When rhombohedral MoTa2VC3 (space group #160) is calculated with vdW-DF-cx (remark: doubtful: it includes the strain energy of another functional's geometry), the E_f is -0.52 eV/atom.

When cubic KPd2H (space group #227) is calculated with MACE-MPA-0 (machine-learned potential), the V/N is 17.7 A^3/atom.

When O1-nickel(IV) oxide (+3% shear strain between [11-20] and [0001]) is calculated with LDA+U (remark: doubtful: it relaxed to a cell whose proportions differ from the given one's by over 8%), the lowest optical phonon frequency at Γ (imaginary shown as negative) is 550.6 1/cm.

We ran optB88-vdW on tetragonal CaZrPd2 (space group #123) and found that its E_f is -0.71 eV/atom.

We ran r2SCAN on tetragonal ordered Sr0.8Ca0.2Te (space group #139) and found that its E_f is -2.01 eV/atom.

We ran PET-OMAD-S (machine-learned potential) on orthorhombic Pd5Ag3 (space group #65) (+1.6% uniaxial strain along [010]) (remark: without LO-TO splitting) and found that its highest Γ-point phonon frequency is 211 1/cm.

When orthorhombic Pb2Ge3SeTe4 (space group #44) is calculated with r2SCAN+rVV10, the electron effective mass is 0.16 m_0.

When tetragonal NbTi2Ru (space group #123) is calculated with PBEsol, the bulk modulus B0 is 177 GPa.

When rhombohedral ordered ScSi0.5Ge0.5S3 (space group #146) (on the lattice of Sc2SiGeSe6) is calculated with HSE06+D3(BJ), the lowest optical phonon frequency at Γ (imaginary shown as negative) is 103.2 1/cm.

When monoclinic ordered Cd0.4Hg0.4Zn0.2Se (space group #8) (on the lattice of Cd2Hg2ZnS5) is calculated with HSE06, the theoretical minimum direct band gap is 1.137 eV.

When KNaPb2Br6 (space group R3) (+2.4% uniaxial strain along [1-100]) is calculated with r2SCAN, the lowest optical phonon frequency at Γ (imaginary shown as negative) is 39.40 1/cm, the ε∞ (isotropic average) is 3.794 and the mean long-wavelength refractive index is 1.948.

We ran HSE12s on Sc3CoAl3Si2 (space group P-62m) and found that its theoretical VBM–CBM gap is 0.00 eV.

We ran TM on Ba2MnZn2As2O2 (space group I4/mmm) (+1% biaxial strain in the (001) plane) and found that its total magnetic moment per atom is 0.54 μ_B/atom.

When SnO (space group Pmn21) (+2% biaxial strain in the (001) plane, other dimensions held) is calculated with rVV10, the lowest optical phonon frequency at Γ (imaginary shown as negative) is 93.89 1/cm.

We ran HISS on L12 Ni3Ge (space group #221) and found that its theoretical VBM–CBM gap is 0.00 eV.

We ran PBEsol on Hf4SeS (space group P-6m2) and found that its lowest optical phonon frequency at Γ (imaginary shown as negative) is 76.52 1/cm, its basal-plane resistivity due to electron-phonon scattering at 300 K is 45.07 μΩ-cm, its ρph(300 K) along c is 96.21 μΩ-cm, its electron-phonon coupling strength λ is 0.308 and its electron mean free path λ (300 K) is 4.851 nm.

When rhombohedral B2NP (space group #160) (+1.5% biaxial strain in the (0001) plane) is calculated with LDA, the theoretical VBM–CBM gap is 0.49 eV.

When orthorhombic ordered Nb0.25Ta0.75 (space group #71) (at 8 GPa) is calculated with BLYP, the V/N is 18.1 A^3/atom.

We ran PET-MAD-S 1.6+D3(BJ) (machine-learned potential) on orthorhombic SbNbO4 (space group #36) (+0.8% biaxial strain in the (001) plane) and found that its strain-induced change in total energy is 1.180 meV per atom and its average of the two in-plane principal stresses (tension taken as positive) is 1.728 GPa.

When triclinic ordered NaCd0.5Zn1.5Al0.5Ga0.5O4 (space group #1) is calculated with HSE06, the theoretical minimum direct band gap is 3.499 eV.

We ran PBEsol on rhombohedral Cd4Hg3S6Se (space group #160) (at 1 GPa) (remark: without LO-TO splitting) and found that its highest Γ-point phonon frequency is 297 1/cm.

When monoclinic SrZrSi2O7 (space group #5) is calculated with r2SCAN, the lowest optical phonon frequency at Γ (imaginary shown as negative) is 56.54 1/cm, the ε∞ (isotropic average) is 3.188 and the mean long-wavelength refractive index is 1.786.

When rock-salt calcium monotelluride (space group #225) (-3.6% biaxial strain in the (001) plane) is calculated with PBEsol+D3(BJ), the strain-induced change in total energy is 34.21 meV per atom and the average of the two in-plane principal stresses (tension taken as positive) is -5.476 GPa.

When monoclinic strontium hafnium oxide (SrHfO3) (space group #12) is calculated with r2SCAN+D3(BJ)-ATM, the low-frequency dielectric constant is 12.1. Experiment gives SrHfO3 (Pnma) a static permittivity of 31 (ceramic, at 1 MHz).